Simulation summary

| Formula | Space group | Functional | Remark | Result |
|---|---|---|---|---|
| ZrIn2F11 | Ibam | r2SCAN meta-GGA | - | density of states effective mass for electrons 14 m_e; effective density of states in the conduction band at 300 K 1.3e+21 cm⁻³; spacing of the two lowest conduction bands in the spin channel of the CBM 0.00 eV; ΔE from CBM to opposite-spin CBM 4.39 eV; effective mass of a hole (m*h) 12 m_e; hole density-of-states effective mass 5.7 m_e |
| La4Sb3Te | I4/mmm | r2SCAN+rVV10 | - | centroid of the occupied Sb 5p PDOS (EF = 0) -2.26 eV; n(Te 5s) per atom summed over filled states 1.6; centroid of the occupied Te 5s PDOS (EF = 0) -11.98 eV; n(Te 5p) per atom summed over filled states 4.4; centroid of the occupied Te 5p PDOS (EF = 0) -3.74 eV |
| Ba4AsS2Br | P2/m | r2SCAN+rVV10 | - | n(S 3p) per atom summed over filled states 5.5; centre of gravity of the occupied S 3p states with respect to the top of the valence band -2.70 eV; n(Br 4p) per atom summed over filled states 5.8; centre of gravity of the occupied Br 4p states with respect to the top of the valence band -5.11 eV |
| NpZnYO6 | P-31c | r2SCAN shifted to the HSE06 gap | - | E_onset (direct absorption, α = 1/μm) 2.90 eV; calculated excess of the optical onset over the energy gap 0.05 eV; E_onset (direct absorption, α = 10/μm) 3.81 eV; absorption coefficient at 589 nm from direct transitions 0.00 per μm; η_max of an ideal 0.5 μm thick solar cell (direct transitions only) 4.8 % |
| BaGeTeO6 | P312 | r2SCAN meta-GGA | - | barium electric field gradient (Vzz) -15.2 ×10²¹ V/m²; barium electric field gradient (EFG) asymmetry parameter 0.00; magnitude of CQ(Ba) 86.8 MHz; highest Ba NQR frequency 43.4 MHz; germanium electric field gradient (Vzz) 0.84 ×10²¹ V/m²; germanium electric field gradient (EFG) asymmetry parameter 0.00 |
| Al7Au4Mg3 | C2/m | r2SCAN meta-GGA | - | D(EF) with spin-orbit interaction 0.26 per eV per atom |
| Mn2Fe3NbP6O24 | R3 | r2SCAN+U | - | net magnetic moment μ 0.1 μB/atom |
| Ti2RuRh | P4/mmm | r2SCAN meta-GGA | metallic, and in good metals electrons carry most of the heat | B/G 2.70; longitudinal acoustic velocity 6.18 km s⁻¹; speed of sound (transverse waves) 3.08 km s⁻¹; average acoustic velocity 3.45 km s⁻¹; θD 421 K; minimum lattice thermal conductivity κ_min 1.2 W/m·K |
| La2AuZn | Fm-3m | r2SCAN meta-GGA | - | n(La 5d) per atom summed over filled states 2.4; centroid of the occupied La 5d PDOS (EF = 0) -2.06 eV; n(La 4f) per atom summed over filled states 0.2; centroid of the occupied La 4f PDOS (EF = 0) -1.47 eV; n(Au 5d) per atom summed over filled states 9.5; centroid of the occupied Au 5d PDOS (EF = 0) -4.84 eV |
| Ru2AcSi2 | I4/mmm | r2SCAN meta-GGA | - | ρλ figure of merit along the worst transport axis 29.2 ×10⁻¹⁶ Ω m² |
| Ga3MnSc3 | C2/m | r2SCAN meta-GGA | - | magnetic moment at the Mn site 3.55 μ_B |
| Mg7Cu17O24 | Pmm2 | r2SCAN meta-GGA | - | average volume per atom 10 Å³/atom |